Calculated properties

r2SCAN+rVV10 gives Fm-3m CaF2(111) on Fm-3m Ni(111) (remark: an idealized interface; this method failed its lab check) an inverse interface capacitance with relaxed ions of -1.6 m²/F and an added equivalent oxide thickness with relaxed ions of -0.5 Å. r2SCAN+rVV10 predicts that ThTe(110) on a Sb2Te3(0001) substrate (remark: this method failed a lab check: work of separation) has a work of separation of 0.97 J/m². a dielectric-dependent hybrid + spin-orbit coupling gives the Sr0.5Ca0.5Hf0.75Sn0.25O3/BaxPb1−xHfO3 (x = 0.5) heterojunction, (001) orientation, at the in-plane lattice constant of PbHfO3 a hole barrier from the first layer into the second of -0.981 eV, a computed first layer's gap of 6.373 eV and a computed second layer's gap of 4.409 eV. r2SCAN with HSE06 band edges predicts that crystalline TaV on top of a-Al2O3, interfacial oxygen 4.5 nm⁻² (remark: a learned potential made the glass; doubtful) has a hole barrier of 4.297 eV. r2SCAN+rVV10 with HSE06 band edges predicts that MgAu(110) on a KNbO3(010) substrate (remark: this method failed a lab check: a barrier's change between two metals on one substrate) has an electron barrier of -0.25 eV and a hole barrier of 3.54 eV. r2SCAN+rVV10 predicts that Co2Si(100) on a CeO2(111) substrate (remark: this method failed a lab check: work of separation) has a work of separation of 2.81 J/m². r2SCAN+rVV10 with HSE06 band edges gives PtTe2/PtSeTe bilayer an electron barrier from the lower sheet into the upper of -0.194 eV. r2SCAN+rVV10 gives SiO2(101) (P4_12_12) on a monolayer ZrS2 substrate (remark: an idealized interface; this method failed its lab check) an inverse interface capacitance with frozen ions of 3.1 m²/F and an added equivalent oxide thickness with frozen ions of 1.1 Å.